Simulation summary

Li2GaAlO4 (C2221), Sn substituting for Ga, 1 in 4 by GGA-PBEsol → total spin moment per cell 0.926 μ_B, largest atomic spin magnetic moment 0.166 μ_B